Computed values

* reactant complex of the gas-phase oxygen transfer Rh(hfac)(CO) + N2O → RhO(hfac)(CO) + N2, singlet; hfac: hexafluoroacetylacetonate: PBE0-D3(BJ)//ωB97X-D3(BJ) (remark: not checked against measurements) ΔH_298 with respect to the isolated reactants -106.7 kJ/mol